Calculated properties

Task: estimate the LDA result for NaSr₃Sb₂H in Immm, No. 71.
Answer: reciprocal of the direction-averaged inverse hole effective mass 0.258 m_0

Q: What does PBEsol give for Cr substituting for Ni in Ni2SiO4 in Fd-3m (1 in 16)?
A: The net spin magnetic moment per cell is 32 μB and the largest local magnetic moment (spin contribution) is 2.471 μB.

Q: What does r²SCAN give for an iron substitutional on ruthenium in Ru₂Co in P-3m1, No. 164 (1 of 18 replaced)?
A: The N(E) within ~0.4 eV of EF is 1.135 states/eV per atom, the DOS spin polarization near EF is -17.29 % and the largest local magnetic moment (spin contribution) is 2.960 μB.

Q: What does mBJ give for a bismuth substitutional on copper in delafossite ScCuO₂ in R-3m, No. 166 (1 of 7 replaced)?
A: The net spin magnetic moment per cell is 2 μB.

Task: estimate the r²SCAN+rVV10 result for BeLa3AlS7 in P63.
Answer: computed largest gap near EF 2.441 eV and computed energy gap between occupied and unoccupied states 2.441 eV

Q: What does r²SCAN give for Mg₂PdAl in P6₃/mmc, No. 194?
A: The computed Eg is 0.00 eV.

Task: estimate the PBEsol result for Ag3GeTe4 in Pmn21.
Answer: N(E) within ~0.4 eV of EF 0.458 states/eV per atom

Q: What does r²SCAN+SOC give for TiRhPdGa in I-4m2, No. 119?
A: The N(E) within ~0.4 eV of EF is 0.501 states/eV per atom.

Task: estimate the r²SCAN result for a boron substitutional on carbon (site 3 of 3) in Ti₄TaAl₂C₃ in R3m, No. 160 (1 of 12 replaced).
Answer: lattice parameter along the a axis 3.085 Å, cell length c 48.57 Å, mean dopant-site bond length (CN = 6) 2.159 Å and volume change per atom 0.769 %

Q: What does HSE06 give for the In₂BSb₃ (100) surface in I-4m2, No. 119 (t_film = 8.5 Å)?
A: The VBM depth below vacuum is 4.27 eV.

Q: What does r²SCAN give for the (100) surface of Ba2InO3F in P4/nmm (10.4 Å film)?
A: The average nearest-neighbour interatomic distance is 2.302 Å, the distance between the top and bottom atomic planes of the slab is 8.595 Å and the shortest interatomic distance d_min is 2.058 Å.

Q: What does r²SCAN give for Sr₂FeRuO₆ in Fm-3m, No. 225?
A: The isotropic shear modulus μ (Hill approximation) is 93.58 GPa, the polycrystalline Young's modulus (Hill) is 237.3 GPa, the largest local magnetic moment (spin contribution) is 3.978 μB, the energy relative to the composition-weighted average of SrFeO₃ and SrRuO₃ in their Pm-3m forms is -48.96 meV/atom, the Poisson's ratio (Hill) is 0.268 and the longitudinal acoustic velocity (polycrystalline average) is 7.100 km s⁻¹.

Q: What does PBEsol give for a lanthanum substitutional on yttrium (5-fold site) in Y₄C₅ in Pbam, No. 55 (1 of 16 replaced)?
A: The energy of substitution is 0.60 eV.

Q: What does PBEsol give for Zr₂AlN in R-3m, No. 166?
A: The N(E) within ~0.4 eV of EF is 0.396 states/eV per atom.

Task: estimate the HSE06 result for a manganese substitutional on titanium in NiAs-type TiSe (1 of 18 replaced) (remark: doubtful).
Answer: net spin magnetic moment per cell 8.795 μB and largest local magnetic moment (spin contribution) 4.321 μB

Q: What does r²SCAN+rVV10 give for the (001) surface of TlHfSe2Cl in P21/m (8.5 Å film)?
A: The EA is 4.45 eV.